DFT results

We ran rev-vdW-DF2 on Al(CH3) adsorbed on NiAl(110) exposing both Al and Ni atoms and found that its shortest bond from adsorbate Al to surface Ni is 2.37 Å, its shortest bond from adsorbate Al to surface Al is 2.80 Å, its Al-C bond length within the adsorbate is 1.96 Å and its C-H bond length within the adsorbate is 1.10 Å.